Simulation summary

At the r2SCAN+D3(BJ) level, substitutional In on the vanadium site in WVS2Te2 (space group P-6m2) (substituted fraction x = 1/4) shows an energy of substitution of 2.6 eV.
At the PBEsol level, substitutional W on the Ag site in delafossite silver indium oxide (space group R-3m) (substituted fraction x = 1/7) shows an energy of substitution of 2.2 eV.
According to r2SCAN, substitutional Se on the Te site (site 1 of 3) in Zn7S4Te3 (space group R3m) (substituted fraction x = 1/9) has an energy of substitution of -0.8 eV.
According to LDA, substitutional N on the Se site (site 2 of 4) in ordered ZnS0.5Se0.5 (space group Pm) (substituted fraction x = 1/8) (remark: doubtful: it includes the strain energy of another functional's geometry) has an energy of substitution of 2.3 eV.
At the LDA level, I substituting for Br in RbBrCl2 (space group R-3m) (1 in 12) (remark: doubtful: it includes the strain energy of another functional's geometry) shows an energy of substitution of -0.2 eV.
According to HSE06, substitutional P on the N site (site 1 of 2) in HfNb4MoN6 (space group R3) (substituted fraction x = 1/24) (remark: doubtful: it includes the strain energy of another functional's geometry) has an energy of substitution of 3.6 eV.
At the LDA level, Pd substituting for Au in Mg2AuAg (space group Fm-3m) (1 in 16) (remark: doubtful: it includes the strain energy of another functional's geometry) shows an energy of substitution of -0.1 eV.
At the HSE06 level, Ca substituting for Mg in MgZr4Cu (space group P4/mmm) (1 in 4) shows an energy of substitution of 0.9 eV.